DFT results

Q: What does BEEF-vdW give for a (10-10)-oriented surface of D019 Ni3In (9.1 Å film) (remark: doubtful: it includes the strain energy of another functional's geometry)?
A: The surface energy is 1.23 J m⁻².

Task: estimate the GGA-PBEsol result for SrSiAs2O8 (space group C2/m) (remark: doubtful).
Answer: hole effective mass m_h* harmonically averaged over directions 1.971 mₑ

Task: estimate the HSE result for a (100)-oriented surface of Mn3Ga2Al (space group Cmmm) (7.6 Å film).
Answer: maximum spin magnetic moment on a single atom 4.199 μ_B

Q: What does OFR2 give for a Ge_Si center (next to 1 Si, 5 Ti and 3 Zr) in Zr2Ti3Si4 (space group P21/c) (1 in 16) (remark: doubtful: it includes the strain energy of another functional's geometry)?
A: The ΔE_sub is 0.20 eV.

Task: estimate the r²SCAN result for SrCaAuO2Cl (space group P2/m).
Answer: V/N 20.5 Å3/atom

Q: What does rev-vdW-DF2 give for Na substituting for In in PtIn2 (space group Fm-3m) (1 in 16)?
A: The density of states within about 0.4 eV of the Fermi energy is 0.396 states/eV per atom.

Q: What does GGA-PBEsol give for a (11-20)-oriented surface of cesium dibromoiodide (space group R-3m) (9.6 Å film)?
A: The calculated E_g is 1.70 eV.

Task: estimate the GGA-PBEsol result for a (100)-oriented surface of ordered PbS0.8Se0.2 (space group I4/m) (9.4 Å film).
Answer: electron affinity 3.59 eV